First-principles data

According to vdW-DF2, trigonal SnB2O3F2 (P31m) has a hole mass (harmonic mean over directions) of 1.642 m_e. At the GLLB-SC level, rhombohedral Li4NCl (R-3m) (-1% biaxial strain in the (0001) plane) (remark: doubtful) shows a hole mass (harmonic mean over directions) of 1.379 m_e. At the PBEsol level, tetragonal Na2ZrCl6 (I4/m) (remark: doubtful) shows a hole mass (harmonic mean over directions) of 2.122 m_e. According to r2SCAN+rVV10, tetragonal AgTlS (P4/nmm) has a hole mass (harmonic mean over directions) of 0.663 m_e. According to MS-PBEl, tetragonal Rb2Na2SeTe (P4mm) (remark: doubtful) has a hole mass (harmonic mean over directions) of 1.277 m_e. According to PBEsol, cubic LiYRhP (F-43m) has a hole mass (harmonic mean over directions) of 0.316 m_e, a shear modulus (Hill average) of 31.70 GPa, a Young's modulus (Hill average) of 87.39 GPa, an elastic constant C11 of 162.2 GPa and an elastic constant C12 of 98.48 GPa. At the r2SCAN level, trigonal NaLi2YP2 (P-3m1) shows a hole mass (harmonic mean over directions) of 0.325 m_e. At the r2SCAN level, orthorhombic SrYAuSeTe2 (Cmcm) shows a hole mass (harmonic mean over directions) of 0.295 m_e. According to r2SCAN, tetragonal PtSO4 (I-4) (remark: doubtful) has a hole mass (harmonic mean over directions) of 2.463 m_e. According to r2SCAN+D3(BJ), rhombohedral CaCd2ZnSe4 (R3m) has a hole mass (harmonic mean over directions) of 0.520 m_e. According to PBEsol, tetragonal K2NaSbO4 (I-4) (remark: doubtful) has a hole mass (harmonic mean over directions) of 8.453 m_e. At the HSE06 level, monoclinic Mg2Zn2HfSnO8 (C2/m) (remark: doubtful) shows a hole mass (harmonic mean over directions) of 1.190 m_e. At the r2SCAN level, hexagonal Rb3AsO4 (P6_3) (remark: doubtful) shows a hole mass (harmonic mean over directions) of 7.428 m_e. According to LDA, trigonal SP2O6F2 (P-3) has a hole mass (harmonic mean over directions) of 3.908 m_e. According to optPBE-vdW, SrHfSe3 (P-1) (remark: doubtful) has a hole mass (harmonic mean over directions) of 0.419 m_e. According to r2SCAN, rhombohedral BaPbTe2 (R-3m) has a hole mass (harmonic mean over directions) of 0.418 m_e, a shear modulus (Hill average) of 19.81 GPa, a Young's modulus (Hill average) of 50.24 GPa, an elastic constant C11 of 60.31 GPa and an elastic constant C12 of 17.94 GPa. According to PBEsol, orthorhombic Sr2Y2NaAgSe6 (Amm2) has a hole mass (harmonic mean over directions) of 0.488 m_e. According to TPSS, monoclinic Li2PbSnS2Se2 (C2) (remark: doubtful) has a hole mass (harmonic mean over directions) of 0.864 m_e. At the r2SCAN+D3(BJ) level, FrScTe2 (P63/mmc) shows a hole mass (harmonic mean over directions) of 0.376 m_e. According to r2SCAN, trigonal Ba4B2O6BrCl (P3m1) has a hole mass (harmonic mean over directions) of 1.749 m_e, a highest zone-centre vibration of the computed cell of 1213 cm⁻¹ and an energy of mixing from Ba2BO3Br and Ba2BO3Cl in the P-3m1 structure of 1.858 meV/atom. According to r2SCAN, monoclinic Sn3S2Se4 (Cm) has a hole mass (harmonic mean over directions) of 0.474 m_e. According to r2SCAN, hexagonal KCaP (P-62m) (remark: doubtful) has a hole mass (harmonic mean over directions) of 1.131 m_e. According to TASK, ScAgS2 (P3m1) (remark: doubtful) has a hole mass (harmonic mean over directions) of 0.544 m_e. According to PBEsol, Na4SiCN4 (C2/m) (remark: doubtful) has a hole mass (harmonic mean over directions) of 2.300 m_e. At the r2SCAN+D3(BJ) level, cubic MgZnY4O8 (F-43m) shows a hole mass (harmonic mean over directions) of 1.272 m_e, a highest zone-centre vibration of the computed cell of 563.6 cm⁻¹ and an energy of mixing from ZnY2O4 and MgY2O4 in the Fd-3m structure of -0.755 meV/atom. At the r2SCAN+SOC level, LiIn3Sb2Te2 (P-4m2) shows a hole mass (harmonic mean over directions) of 0.107 m_e. According to PBEsol, orthorhombic Y2SSe2 (Immm) has a hole mass (harmonic mean over directions) of 0.385 m_e, a shear modulus (Hill average) of 25.93 GPa, a Young's modulus (Hill average) of 65.81 GPa, a Poisson's ratio (Hill average) of 0.269 and a longitudinal speed of sound in a polycrystal of 4.246 km/s. According to r2SCAN, CaZn5O6 (C222) has a hole mass (harmonic mean over directions) of 1.036 m_e. According to LDA, trigonal BeCd2Se3 (P3m1) has a hole mass (harmonic mean over directions) of 0.237 m_e. At the r2SCAN level, tetragonal MgAg2ZrSe4 (I-42m) shows a hole mass (harmonic mean over directions) of 1.720 m_e. At the LDA level, cubic Hg3PbSe4 (P-43m) (remark: doubtful: the gap is so narrow that the bands may be inverted) shows a hole mass (harmonic mean over directions) of 1.241 m_e. According to PBEsol, tetragonal MgY2SnN4 (I-42m) has a hole mass (harmonic mean over directions) of 1.715 m_e, a shear modulus (Hill average) of 33.24 GPa, a Young's modulus (Hill average) of 90.94 GPa, an elastic constant C11 of 145.3 GPa and an elastic constant C12 of 100.5 GPa.